{"compound": "amorphous Al2O3 slab with a surface OH density of 7.2 nm⁻² bearing the O-Ru(CO)3(tmm·H)* species from addition of Ru(tmm)(CO)3 to O-H*", "system": "H2 adsorbed, 1.11 nm² cell", "method": "rev-vdW-DF2//r2SCAN+rVV10", "remark": "not checked against measurements; one patch of a glass that a learned potential made; the precursor's own reaction is doubtful; the slab has a lower form", "energy change on adsorption of the intact molecule (negative if bound) [eV]": -0.12}
{"compound": "amorphous HfO2 with 6.7 OH per nm²", "system": "bis(cyclopentadienyl)ruthenium adsorbed, 1.19 nm² cell", "method": "transition-state theory on HSE06-D3(BJ)//r2SCAN+rVV10", "remark": "not checked against measurements; one patch of a glass that a learned potential made", "Arrhenius E_a for molecular desorption at 250 °C [eV]": 1.13, "base-10 logarithm of the rate constant for desorption of the intact molecule in s⁻¹ at 150 °C": 2.8, "base-10 logarithm of the rate constant for desorption of the intact molecule in s⁻¹ at 250 °C": 5.4, "base-10 logarithm of the rate constant for desorption of the intact molecule in s⁻¹ at 350 °C": 7.1, "base-10 logarithm of the rate constant for desorption of the intact molecule in s⁻¹ at 450 °C": 8.3}
{"compound": "free-standing TiO2(101) thin film (rutile, P42/mnm, 6 cation layers)", "system": "in-plane lattice relaxed, with areas as cut, bare", "method": "r2SCAN+rVV10", "remark": "not checked against measurements", "interlayer spacing between cation layers 1 and 2 (numbered from the surface, averaged over both faces) [Å]": 2.350, "interlayer spacing between cation layers 2 and 3 (numbered from the surface, averaged over both faces) [Å]": 2.565, "interlayer spacing between cation layers 3 and 4 (numbered from the surface, averaged over both faces) [Å]": 2.422}
{"compound": "Ti(N(CH3)2)2(C2H4)Cl adsorbed on Al-terminated γ-TiAl(110)", "method": "rev-vdW-DF2", "minimum adsorbate–surface Ti–Al distance [Å]": 2.72, "shortest adsorbate-surface Ti-Ti bond length [Å]": 3.00, "minimum adsorbate–surface C–Al distance [Å]": 2.31, "minimum adsorbate–surface N–Al distance [Å]": 1.93, "minimum adsorbate–surface Cl–Al distance [Å]": 2.40, "longest Ti–C bond in the adsorbed species [Å]": 2.33}